First-principles data

Compound	Symmetry	Case	Theory	Result
bare (111)-oriented copper surface	-	surface Cu atom (bonded to H and 9 Cu, and to Si of the adsorbate; 0.1 Å above the adsorbate-free surface's top heavy atom; one of 2 alike) beside intact adsorbed SiH2Me2, areal coverage of 1.14 per square nanometer	r2SCAN on r2SCAN+rVV10 geometries	Bader charge of Cu (ground state) -0.01 e; Bader charge of Cu (with the core hole, counting its charge) 0.50 e
monoclinic hafnium oxide	#14	Sr-on-Hf substitution paired with an interstitial Cu atom, charge +1, atom: Cu with 4 O at 1.82 to 1.84 Å and 2 Hf at 2.58 Å, part of the defect	DFT (r2SCAN)	Bader charge of Cu (ground state) 1.12 e